Computed values

crystal	symmetry	functional	net magnetization [T]	spin polarization P at the Fermi energy [%]
monoclinic Ni4Cu2Zn	C2/m, #12	DFT-r2SCAN	0.21	-46